First-principles data

crystal	symmetry	case	theory	off-centre shift of fluorine relative to its lattice site [Å]
Cu	Fm-3m	complex of an interstitial C atom and a substitutional F_Cu defect, cell with 108 lattice sites, defect–defect distance 3.57 Å, 1 bridging host atom, C 6-fold coordinated to Cu	r²SCAN	0.54